Simulation summary

With r2SCAN+rVV10, we obtain for the (110) surface of TlSeS (C2/c) (remark: perhaps lowered by a distortion) a surface energy of 0.20 J/m2.
Calculations on the (21-31) surface of Sc3RhAl3Si2 (P-62m) with r2SCAN yield a surface energy of 1.71 J/m2.
Calculations on the (31-2) surface of MnRh4Sn6 (I-42m) with r2SCAN yield a surface energy of 1.18 J/m2.
With r2SCAN, we obtain for the (10-11) facet of Ni$_2$Ga (P6$_3$/mmc, No. 194) (non-spin-polarized) a surface energy of 1.98 J/m2.
Calculations on the (111) facet of RbZnSn$_3$ (Cmcm, No. 63) with r2SCAN yield a surface energy of 0.40 J/m2.
Calculations on the (100) surface of Sr2ZnReO6 (I4/m) with r2SCAN yield a surface energy of 0.92 J/m2.
Calculations on the (01-12) facet of Sr$_2$MgH$_6$ (P-3m1, No. 164) with r2SCAN yield a surface energy of 0.56 J/m2.
With r2SCAN, we obtain for the (11-20) surface of NaCl (P63/mmc) a surface energy of 0.20 J/m2. In the lab, NaCl (Fm-3m) shows a surface energy of 0.3 J/m² (experimental).